clean Si(001)-2×1, with its top layer of Ge, reaction Bi (adatom) + Ge (top layer) → Bi (top layer) + Ge (adatom) (incorporation of an adatom), lateral cell size 2.36 nm²
functional: r2SCAN+rVV10
remark: not checked against measurements
incorporation energy (negative if favourable): -0.24 eV